Simulation summary

Task: estimate the r2SCAN meta-GGA result for the (011) surface of Cs15LiPd8I16Cl32 [Cm].
Answer: γ_surf 0.12 J/m^2

Task: estimate the r2SCAN meta-GGA result for the (111) surface of HfMo7 [C2/m, No. 12].
Answer: γ_surf 3.13 J/m^2

Task: estimate the r2SCAN meta-GGA result for the (0001) surface of Ca4Al6O12(O2) [R3m, No. 160] (remark: may be polar).
Answer: γ_surf 1.57 J/m^2

Q: What does r2SCAN meta-GGA give for the (102) surface of Zr6ON2 [Pnnm, No. 58]?
A: The γ_surf is 2.02 J/m^2.

Q: What does r2SCAN meta-GGA give for the (10-13) surface of YZrWOs3 [P63mc, No. 186]?
A: The γ_surf is 2.50 J/m^2.

Task: estimate the r2SCAN meta-GGA result for the (001) surface of BaPa3N3Te [P4/nmm, No. 129].
Answer: γ_surf 0.22 J/m^2

Task: estimate the r2SCAN+rVV10 result for the (110) surface of kesterite Ag2ZnSnS4.
Answer: γ_surf 0.76 J/m^2

Q: What does r2SCAN meta-GGA give for the (21-31) surface of Ba6Ca6Mg(CO3)13 [R3, No. 146]?
A: The γ_surf is 0.64 J/m^2.